Simulation summary

Task: estimate the PBEsol result for rhombohedral RbTlBa2Cl6 [R3].
Answer: calculated smallest direct gap 4.619 eV